Calculated properties

crystal, symmetry, case, method, remark, result
gas-phase dissociative ionization e⁻ + InH2Me → InH2⁺ + CH3 + 2 e⁻, -, -, B2GP-PLYP-D3(BJ)//ωB97X-D3(BJ), not checked against measurements, thermodynamic threshold energy at 0 K 9.33 eV
the third transition state in the aqueous cleavage of the Sc-O bond of Sc(OH)2(H2O)-OSc(OH)2(H2O) (a cluster model of Sc2O3) by H2O2 (keeping its O-O bond), -, "3 further explicit waters, etchant at 1 mol/L, a path on which the metal first binds the new group; at this point: Sc-O breaks", ωB97M-V/SMD//B3LYP-D4, -, Wiberg index of the scissile Sc–O bond to the leaving group 0.08; IAO charge on the central Sc atom 1.38 e; leaving-oxygen IAO charge -0.87 e
Gd-doped polar orthorhombic HfO2 (Pca2₁) with Gd on 6.25% of cation sites and charge-compensating vacancies on 1.56% of O sites, -, "(111) film, biaxial strain ε = +1%, one quasi-random cation arrangement in a Hf30Gd2O63 cell", r2SCAN+rVV10, not checked against measurements, "average clamped static dielectric constant 22.4; through-thickness static dielectric constant at fixed strain 21.4; direction-averaged optical permittivity 4.68; static dielectric tensor component ε_11 at fixed strain, with 1 along the long axis a 19.5; static dielectric constant along b at fixed strain 23.7; static relative permittivity ε_r along the polar c-axis at constant strain 23.9"
amorphous In-Zn-O with In:Zn = 1:2, -, "Zn atom (neighbours O at 1.89, 1.93 and 1.97 Å; nearest metal Zn at 2.77 Å; 2.26 Å from the defect) at an O vacancy (charge +1; the missing O was bonded to 2 In and 2 Zn; nearest metals In at 2.0 Å, Zn at 2.3 Å, Zn at 2.5 Å, In at 2.7 Å and Zn at 3.2 Å)", HSE06 on r2SCAN geometries, a learned potential made the glass; it may ionize in a larger cell; this form is never the stable one in HSE06, s-projected atomic spin population (PAW sphere) 0.022 electrons; p component of the local spin magnetization in the PAW sphere 0.031 electrons; n_d↑ − n_d↓ in the atom's PAW sphere 0.010 electrons
MgAl2O4 spinel, Fd-3m, Cr_{i}, HSE06, a lower state may be missing; a charge may not be stable; the carriers may be the host's own; this method missed its lab check, maximum stable charge state 4 e
lone V atom on a free-standing graphene membrane with a 21.8° tilt grain boundary consisting of pentagons and heptagons, -, -, r2SCAN+rVV10, this method missed its lab check, "binding energy at the most stable site, relative to the free atom (positive = bound) 1.81 eV; saddle-point energy for passing through, measured from the free-atom limit 2.73 eV; most favourable site energy per V atom relative to bulk V 3.10 eV; energy relative to bulk V at the transition state for passing through 7.64 eV; energy of the most strongly bound site measured from the adatom state on the pristine sheet -0.73 eV; energy of the penetration transition state referenced to the adatom on the pristine sheet 3.81 eV"
amorphous In-Ga-Zn oxide (In:Ga:Zn = 1:2:1), -, "O atom (neighbours Ga at 1.84 Å (which has 5 O), Ga at 1.85 Å (4 O), Zn at 2.16 Å (5 O), Zn at 2.44 Å (5 O)), defect-free, quenched sample 1", HSE06 ΔSCF on r2SCAN geometries, not checked against measurements; a learned potential made the glass, "E_B(O 1s) − ⟨E_B(O 1s, defect-free film)⟩ -0.12 eV"
S_1 on Ru(0001), -, -, PBEsol, not checked against measurements, adsorption energy relative to the free atom (negative = bound) -6.299 eV
"the aqueous conversion of [Ti(OH)3(H2O)3] (octahedral, doublet) to [Ti(OH)3(H2O)] (tetrahedral, doublet)", -, balanced by liquid water, LC-ωPBE-D3(BJ)/SMD//B3LYP-D4 with no outer waters, not checked against measurements, ΔG° at 25 °C 10.3 kJ mol⁻¹
non-resonant production of the fragment ion pair Co⁺ + SiCl3⁻ by electron impact on gaseous Co(SiCl3), -, -, r2SCAN-D4//ωB97X-D3(BJ), not checked against measurements, thermodynamic threshold energy at 0 K 7.86 eV
reaction Cu(acac)2* → Cu(acac)* + acac* on Al-terminated θ-CuAl2(001), -, acac: acetylacetonate, harmonic transition-state theory on optB88-vdW//rev-vdW-DF2, the same calculation in rev-vdW-DF2 missed its lab check on barriers; a bond is so stretched that an adsorbate may be little more than its pieces; the saddle has no imaginary mode on a rigid slab; the surface itself rearranges; it probably has a faster way to split, lg(k_fwd/s⁻¹) at 200 °C 10.2; lg(k_fwd/s⁻¹) at 300 °C 10.6; lg(k_fwd/s⁻¹) at 400 °C 10.8
monoclinic InGaZnO4, P2/m, "O_{i}-Sn_{In} associate, Ga and Zn ordered in rows, charge +1, on the In site with 6 O at 2.15 to 2.21 Å and the O site with 1 Ga at 1.94 Å and 3 In at 2.21 to 2.23 Å, atom: Sn with 6 O at 2.05 to 2.13 Å, part of the defect", PBEsol ΔSCF on r2SCAN geometries, "such values missed their lab check, which had only other elements", Sn 3d core-level binding energy shift relative to substitutional Sn on the Ga site in charge state +1 -0.30 eV